DFT results

polar orthorhombic (Pca21) Hf0.5Zr0.5O2 with Y on 12.5% of the cation sites and Ta on 12.5% of the cation sites, stress-free, one quasi-random Hf12Zr12Y4Ta4O64 cell, lowest unconstrained path found for polarization reversal in 32 formula units
functional: r2SCAN
remark: not checked against measurements
polarization reversal barrier: 24.3 meV per formula unit